Calculated properties

HSE06-D3(BJ)//r2SCAN+rVV10 predicts that the etch step (*O)2Si(CH3)2 + HF(g) + H2O(g) → (*O)SiF(CH3)2 + *OH + H2O(g) (HF breaking the Si-O back bond, with H2O as the proton's relay) on a-SiO2 surface at a coverage of 4.1 Si-CH3 nm⁻² (cleavage of the 1.65 Å bond of the Si initially coordinated by O at 1.64 and 1.65 Å and C at 1.84 and 1.85 Å, cell area 1.45 nm²) (remark: r2SCAN+rVV10 missed its lab check on barriers; a lower adsorbed state, with the proton already passed, may exist; may include the release of crowding strain; one patch of a glass that a learned potential made; one site of one small amorphous model) has an activation barrier (from the adsorbed state) of 1.43 eV.